1. rutile GeO2 in P42/mnm, Y on Ge's site, in its lowest form at each charge: r2SCAN (remark: not checked against measurements) lowest principal value of the elastic dipole (positive if it expands the crystal) (charge -1, Fermi level at the valence band top) 15.2 eV, middle principal value of the elastic dipole (positive if it expands the crystal) (charge -1, Fermi level at the valence band top) 31.8 eV, highest principal value of the elastic dipole (positive if it expands the crystal) (charge -1, Fermi level at the valence band top) 33.9 eV
2. monoclinic HfO2 in P21/c, F on O's site next to N on O's site, in its lowest form at each charge: DD-r²SCAN (remark: the pair may not be bound; the supercell may bias an open shell's anisotropy; not checked against measurements) lowest principal value of the elastic dipole (positive if it expands the crystal) (charge +3, Fermi level at the valence band top) -2.8 eV, middle principal value of the elastic dipole (positive if it expands the crystal) (charge +3, Fermi level at the valence band top) 9.6 eV, highest principal value of the elastic dipole (positive if it expands the crystal) (charge +3, Fermi level at the valence band top) 12.5 eV
3. anatase O2Ti, Ga interstitial defect, lowest-energy structure on the migration pathway: r2SCAN (remark: not checked against measurements) lowest principal value of the elastic dipole (positive if it expands the crystal) (charge +3, Fermi level at the valence band top) 11.4 eV, middle principal value of the elastic dipole (positive if it expands the crystal) (charge +3, Fermi level at the valence band top) 16.6 eV, highest principal value of the elastic dipole (positive if it expands the crystal) (charge +3, Fermi level at the valence band top) 20.8 eV
4. bixbyite In2O3 in Ia-3, Hf on In's site next to a vacancy of In, in the lowest form on its migration path: HSE06 (remark: not checked against measurements) lowest principal value of the elastic dipole (positive if it expands the crystal) (charge -2, Fermi level at the valence band top) 3.1 eV, middle principal value of the elastic dipole (positive if it expands the crystal) (charge -2, Fermi level at the valence band top) 4.7 eV, highest principal value of the elastic dipole (positive if it expands the crystal) (charge -2, Fermi level at the valence band top) 8.9 eV